r2SCAN meta-GGA predicts that MgZn₄Te₅(312) surface (I-4, #82) has an E_surf of 0.33 J/m².
r2SCAN meta-GGA gives Ag₂HgSiSe₄(103) surface (I-42m, #121) an E_surf of 0.31 J/m².
r2SCAN meta-GGA predicts that K₂Dy₄Cu₄Se₉(100) surface (C2/m, #12) has an E_surf of 0.44 J/m².
r2SCAN meta-GGA predicts that the (21-31) surface of LaCuIn (P-62m) has an E_surf of 1.07 J/m².
r2SCAN meta-GGA gives HfNi₄P₂(111) surface (P4₂/mnm, #136) (no spin) an E_surf of 2.06 J/m².
r2SCAN meta-GGA predicts that MgAl₂Ge₂(0001) surface (P-3m1, #164) has an E_surf of 0.64 J/m².
r2SCAN meta-GGA gives SrBe₂P₂(001) surface (I4/mmm, #139) an E_surf of 0.73 J/m².
r2SCAN meta-GGA predicts that the (201) surface of Cu4Al (P213) has an E_surf of 1.72 J/m².
r2SCAN meta-GGA gives NdPtAl₃(110) surface (I4mm, #107) an E_surf of 1.52 J/m².
r2SCAN+rVV10 predicts that Bi₂₄PdSb₇S₄₈(111) surface (P1, #1) (remark: may be polar) has an E_surf of 0.31 J/m².
r2SCAN meta-GGA gives the (111) surface of ThIr (Cmcm) an E_surf of 1.25 J/m².
r2SCAN+rVV10 gives the (11-23) surface of Cd4ZnSe5 (R3m) an E_surf of 0.55 J/m².
r2SCAN meta-GGA gives the (10-10) surface of Zr27PTe26 (P-6m2) an E_surf of 1.17 J/m².
r2SCAN meta-GGA predicts that PbLa₂O₂(105) surface (I4/mmm, #139) (remark: perhaps lowered by a distortion) has an E_surf of 0.80 J/m².
r2SCAN meta-GGA gives the (110) surface of LaAl12 (I4/mmm) an E_surf of 0.99 J/m².
r2SCAN meta-GGA gives Mo₂N(10-13) surface (P6₃/mmc, #194) an E_surf of 2.87 J/m².